At the r²SCAN+rVV10 level, a C atom (bonded to 2 H and 2 C; one of 2 alike) of intact adsorbed BuSH on clean monoclinic HfO2(-111) surface (coverage 0.76 per nm²) shows an interatomic distance between bonded C and H atoms of 1.10 Å, a length of the C–C bond of 1.52 Å and a height above the topmost non-hydrogen atom of the adsorbate-free surface of 2.6 Å.